Simulation summary

When the reaction Rh(s) + Zn(C2H5)2(g) → RhZn(s) + 3/2 C(s) + 5/2 CH4(g) is calculated with rev-vdW-DF2 (remark: this method missed its lab check, putting depositions too far uphill), the electronic energy change of the reaction, ΔE is -3.01 eV, the ΔG_rxn (200 °C, each gas at 1 bar) is -3.75 eV, the ΔG_rxn (300 °C, each gas at 1 bar) is -3.89 eV and the ΔG_rxn (400 °C, each gas at 1 bar) is -4.02 eV.
We ran r²SCAN molecular dynamics on the recoil ejection of NH from the surface of β-Si3N4(0001) with 6.0 F and 6.0 NH per nm² (COM kick to NH along the outward normal, E_recoil = 12.06 eV, 2 N-Si bonds to slab, group's N at depth 1.32 Å from topmost atom, A_cell = 1.50 nm², T = 0 K, one run) and found that its restoring force on NH at 4.46 fs is 6.88 eV/Å, its restoring force on NH at 9.73 fs is 7.29 eV/Å, its restoring force on NH at 16.45 fs is 3.42 eV/Å, its restoring force on NH at 24.87 fs is 1.80 eV/Å, its restoring force on NH at 35.13 fs is 1.17 eV/Å and its restoring force on NH at 47.59 fs is 1.22 eV/Å.
When the gas-phase abstraction Rh(Me-amd)(CO)2 + H → Rh(CH3NC(CH3)NCH2)(CO)2 + H2 (Me-amd: N,N'-dimethylacetamidinate) is calculated with r²SCAN-D4//ωB97X-D3(BJ) (remark: the same calculation in ωB97M-V missed its lab check on activation energies), the enthalpy of the doublet transition state relative to the separated reactants at 298 K is -19.2 kJ mol⁻¹.
We ran r²SCAN molecular dynamics on the recoil ejection of H3O from the surface of α-quartz SiO2(0001) with 9.7 geminal silanols per nm², then modified (added HCl: 4.2 per nm²) (kick along the outward normal to the group H3O as a whole, which has no covalent bonds to the surface and whose O is outermost, 1.44 nm² cell at 0 K, one trajectory after a recoil of 7.099 eV) and found that its normal component of the H3O kinetic energy after 6.37 fs is 6.82 eV, its normal component of the H3O kinetic energy after 12.84 fs is 6.20 eV, its normal component of the H3O kinetic energy after 19.56 fs is 5.50 eV, its normal component of the H3O kinetic energy after 25.76 fs is 4.94 eV, its normal component of the H3O kinetic energy after 33.71 fs is 4.41 eV and its normal component of the H3O kinetic energy after 40.41 fs is 4.05 eV.
When a surface Ru atom (bonded to 9 Ru, and to C of the adsorbate; 1.2 Å below the adsorbate-free surface's top heavy atom) beside reacted HfCp2Me2 (split into C11H13Hf (on O) and CH3 (on Ru)) on Ru(0001), with a quarter layer of O in hcp hollows (2×2) (coverage 0.99 per nm²) is calculated with PBEsol ΔSCF on r²SCAN+rVV10 geometries (remark: its lab check passed, but had no case like this; other products may be lower), the BE(Ru 3d5/2) relative to the Fermi edge with single-line experimental calibration is 279.68 eV and the ruthenium 3d5/2 core-electron binding energy shift (ΔCEBE) from the same level in the substrate is -0.32 eV.
When W(CH3)4 adspecies on the Si termination of tetragonal WSi2(112) is calculated with optB88-vdW//rev-vdW-DF2 (remark: the same calculation in rev-vdW-DF2 missed its lab check; some starts fell apart, so it may be short-lived), the formation energy relative to W(s), CH4(g) and H2(g) is 3.24 eV.
We ran optB88-vdW//r²SCAN+rVV10 on the reaction O-[C4H13NSi]* + MoO2Cl2 → O-MoOCl2(O[C4H13NSi])* at a full inhibitor layer of bis(dimethylamino)dimethylsilane (bound by SiMe2(NMe2)2 + 2 H* → SiC4H13N* + C2H7N; 2.0 per nm²), less one molecule per cell, on amorphous WO3 with an OH density of 4.1 nm⁻², as a model of native W oxide (1.46 nm² surface unit cell) (remark: not checked against measurements; one patch of a glass that a learned potential made) and found that its TS energy relative to separated reactants is 0.45 eV, its E_a from the adsorbed state is 1.80 eV and its energy change of reaction from isolated reactants to adsorbed products is -0.25 eV.
We ran ωB97M-V//ωB97X-D3(BJ) on the gas-phase dissociation Cu(NMe2)⁻ → Cu⁻ + NMe2 (remark: not checked against measurements) and found that its dissociation energy (T = 0 K) is 1.57 eV.
When diffusion of the N vacancy along the (10-12) twin boundary in WC-type TaN is calculated with GGA-PBEsol (remark: not checked against measurements), the migration energy barrier in the [1-210] direction is 2.49 eV, the migration energy barrier in the [10-1-1] direction is 3.72 eV, the lowest activation energy for migration along the boundary minus that in the bulk is -1.40 eV and the migration barrier in the easiest direction minus the bulk's, plus the segregation energy is -3.19 eV.
We ran scalar-relativistic CCSD(T) on a single gas-phase pair of neutral N and Mn atoms (lowest state found, classical two-body scattering using the repulsive portion of V(R), COM collision energy) (remark: not checked against measurements) and found that its momentum transfer cross-section σ_mt at a collision energy of 100 eV is 1.86 Å², its momentum transfer cross-section σ_mt at a collision energy of 300 eV is 1.12 Å², its momentum transfer cross-section σ_mt at a collision energy of 1000 eV is 0.539 Å² and its momentum transfer cross-section σ_mt at a collision energy of 3000 eV is 0.222 Å².
When an O atom (bonded to 2 Ga and 1 Zn; 2.77 Å from the defect) at interstitial H (charge -1; as H on metal; nearest metals Zn at 1.7 Å, Ga at 1.9 Å, Ga at 2.5 Å, Ga at 2.8 Å and Zn at 3.1 Å) in a-In–Ga–Zn–O with cation ratio In:Ga:Zn = 1:2:1 is calculated with r²SCAN (remark: not checked against measurements; a learned potential made the glass; usually not the lowest form at this charge; includes a lasting rearrangement of the glass; without the cell's charged background, about 0.2 eV higher per unit of positive charge; with the core hole its sign may differ), the initial-state O 1s core-level binding energy shift relative to the O average in the defect-free film is -0.02 eV and the ΔE_B(O 1s, initial state) with respect to the same site in the defect-free cell is -0.04 eV.
We ran r²SCAN ΔSCF on r²SCAN+rVV10 geometries on an O atom (bonded to C) of intact adsorbed tricarbonyl(1,3-cyclohexadiene)ruthenium on hydroxylated monoclinic HfO2(-111), with 2.3 terminal OH and 2.3 bridging OH per nm² (coverage 0.76 per nm²) (remark: its lab check passed, but had no case like this) and found that its O 1s binding energy (referenced to the vacuum level of the adsorbate-free surface, calibrated to one measured line) is 539.10 eV, its oxygen 1s core-electron binding energy shift (ΔCEBE) from the same level in the substrate is 3.89 eV, its O 1s XPS shift due to initial-state effects, measured from the substrate's own peak is 3.00 eV and its O 1s final-state shift vs. the substrate line is 0.89 eV.
We ran CCSD(T)//PBE0-D3(BJ) on the gas-phase reaction Hf(CF3)(NMe2)3 → Hf(CF3)(NMe2)2 + NMe2 (remark: not checked against measurements; a species has a lower, rearranged form) and found that its BDE at 298 K is 425.8 kJ mol⁻¹.
When gaseous Mo(CO)(NH3) (name: ammine(carbonyl)molybdenum) is calculated with binary-encounter-Bethe (BEB) theory on Hartree-Fock orbitals with an ωB97M-V threshold (remark: not checked against measurements; Hartree-Fock's electronic state may differ from DFT's), the peak total electron-impact ionisation cross-section is 12.5 Å² and the electron kinetic energy at the ionisation cross-section peak (E_peak) is 72 eV.
We ran HSE06 ΔSCF on r²SCAN geometries on an In atom (with a share of the trapped electrons; neighbours O at 2.08, 2.09 and 2.13 Å; nearest metal In at 2.81 Å; 4.34 Å from the defect) at interstitial H (charge -1; as a hydroxyl; nearest metals Zn at 2.3 Å, In at 2.5 Å, In at 2.6 Å, In at 3.0 Å and Ga at 3.5 Å) in amorphous InGaZnO4 with a low mass density of 5.53 g cm⁻³ (remark: not checked against measurements; a learned potential made the glass; metals trap two of the electrons, and in HSE06 such forms are almost never as stable as charge +1; includes a lasting rearrangement of the glass; without the cell's charged background, about 0.2 eV higher per unit of positive charge) and found that its E_B(In 3d) − ⟨E_B(In 3d, defect-free film)⟩ is -0.68 eV.
When an In atom (bonded to 5 O; to 6 O without the defect; 2.45 Å from the defect) at an O vacancy (charge +2; the missing O was bonded to 4 In and 1 Zn; nearest metals Zn at 2.2 Å, In at 2.5 Å, In at 2.6 Å, In at 2.7 Å and In at 2.8 Å) in amorphous In-Zn oxide (In:Zn = 5:1) is calculated with r²SCAN (remark: not checked against measurements; a learned potential made the glass; without the cell's charged background, about 0.2 eV higher per unit of positive charge; with the core hole its sign may differ), the initial-state In 1s core-level binding energy shift relative to the In average in the defect-free film is 0.28 eV and the ΔE_B(In 1s, initial state) with respect to the same site in the defect-free cell is 0.38 eV.